Simulation summary

| crystal | system | method | remark | mean energy of the second-lowest minority-spin Mo d level in the conduction band (above the valence band edge) [eV] | bottom of the second-lowest minority-spin Mo d level in the conduction band (above the valence band edge) [eV] | top of the second-lowest minority-spin Mo d level in the conduction band (above the valence band edge) [eV] | filling of the second-lowest minority-spin Mo d level in the conduction band [%] | share on Mo of the second-lowest minority-spin Mo d level in the conduction band [%] |
|---|---|---|---|---|---|---|---|---|
| Mo-doped SnO2 (P42/mnm, 3.12% of Sn sites substituted, 8.6×10²⁰ cm⁻³) | periodic neutral impurities, r2SCAN lattice of the undoped host, spin-orbit coupling neglected | LAK on r2SCAN geometries | not checked against measurements | 4.67 | 4.60 | 4.75 | 0.0 | 66 |
| Mo-doped ZnO (P63mc, 2.78% of Zn sites substituted, 1.2×10²¹ cm⁻³) | neutral dopants in a periodic supercell, lattice constants fixed at the undoped r2SCAN values, 3m site symmetry, without SOC | HSE06 on r2SCAN geometries | not checked against measurements | 5.38 | 5.31 | 5.51 | 0.0 | 56 |